Crystal  Symmetry  Theory  Result
InHfNbO6  P-31c  r²SCAN shifted to the HSE06 gap  n_∞ 2.13; high-frequency dielectric constant ε_∞ 4.53; real part of the complex refractive index at 589 nm 2.18; birefringence Δn at long wavelengths 0.143; Δn at 589 nm 0.151; Abbe number (ν_d) 28
CaSn7  Fm-3m, no. 225  r2SCAN  bulk modulus K 50 GPa
RhGeTe  P21  HSE06  theoretical smallest direct band-gap energy E_g,dir 0.57 eV; theoretical fundamental gap including spin–orbit effects 0.31 eV; theoretical SOC-corrected minimum direct gap 0.58 eV
RbTl4I5  Immm, no. 71  r²SCAN+rVV10  atomic volume 43.3 Å3/atom
Sr2Mg12Sn7  P-6, no. 174  r2SCAN  theoretical electronic band gap 0.00 eV
Mg5ZrZn6  Cmmm, no. 65  r2SCAN  Zr 4d contribution to N(E_F) in states per eV per Zr atom 1.24; Zn 3d contribution to N(E_F) in states per eV per Zn atom 0.007
TiTaMo  Cmcm  r2SCAN  dip position in the reflection spectrum 390 nm; reflectance R(λ_dip) 48 %
Sc3TiAl8  R3m, no. 160  r2SCAN  product of resistivity and electron mean free path along the least favourable axis 28.9 ×10⁻¹⁶ Ω m²; transport spin polarization -24 %